Computed values

Ta4Mo5 (P-3m1) / AM05 / volume per atom: 16.2 Å³ per atom